When a two-dimensional structure of Bi2Sb2Se3Te3 is calculated with PBEsol (remark: doubtful), the ionization energy is 5.59 eV. We ran HSE06@PBE on a sheet of In2ClBr (remark: doubtful) and found that its ionization energy is 5.45 eV. We ran r2SCAN on a sheet of InGaS2 (remark: doubtful) and found that its ionization energy is 6.77 eV. When a two-dimensional structure of Sn2NBr is calculated with PBEsol, the ionization energy is 5.23 eV. We ran HSE06@PBE on a two-dimensional structure of MoSSe (remark: doubtful) and found that its ionization energy is 6.15 eV. When a two-dimensional structure of antimony oxysulfide (+4.8% uniaxial strain in its plane, at right angles to a shortest lattice vector, other dimensions held) is calculated with LAK, the ionization energy is 5.65 eV. When a two-dimensional structure of platinum diselenide is calculated with r2SCAN, the ionization energy is 5.95 eV. When a two-dimensional structure of Mg3Pb2SiCl18 is calculated with HSE06@PBE, the ionization energy is 8.93 eV. We ran rev-vdW-DF2 on a two-dimensional structure of GeSb2SeTe3 (remark: doubtful) and found that its ionization energy is 4.79 eV. We ran PBEsol on a two-dimensional structure of WSSe (-0.8% biaxial strain in its plane) (remark: doubtful) and found that its ionization energy is 5.76 eV. We ran r2SCAN on a two-dimensional structure of gallium(II) sulfide and found that its ionization energy is 6.45 eV. When a sheet of CdZnF4 (+3.6% uniaxial strain along a shortest lattice vector, other dimensions held) is calculated with PBEsol, the ionization energy is 8.68 eV. When a sheet of PbBi2Te4 is calculated with TPSS, the ionization energy is 5.50 eV. When a sheet of BiI3 is calculated with r2SCAN, the ionization energy is 6.82 eV. When a two-dimensional structure of W3S4Se2 (-1.2% biaxial strain in its plane) is calculated with PBEsol (remark: doubtful), the ionization energy is 5.21 eV. We ran HSE06@PBE on a two-dimensional structure of W2Se3S (+1% uniaxial strain along a shortest lattice vector) and found that its ionization energy is 5.38 eV. When a sheet of ScBiSb2Se2Te4 is calculated with SCAN (remark: doubtful), the ionization energy is 5.59 eV. When a sheet of PbO is calculated with PBE, the ionization energy is 4.51 eV. When a sheet of InTeI (+3% uniaxial strain along a shortest lattice vector) is calculated with PBE, the ionization energy is 6.23 eV. We ran PBE0@PBE on a two-dimensional structure of tin disulfide and found that its ionization energy is 7.67 eV. When a sheet of CoBr2 (-1.5% biaxial strain in its plane) is calculated with MS2, the ionization energy is 6.37 eV. When a two-dimensional structure of boron antimonide (+3.6% biaxial strain in its plane) is calculated with PBE, the ionization energy is 4.67 eV. When a sheet of In4Te2SeS is calculated with r²SCAN+rVV10 (remark: doubtful), the ionization energy is 5.60 eV. We ran HSE06 on a two-dimensional structure of HfSSe (remark: doubtful) and found that its ionization energy is 6.34 eV.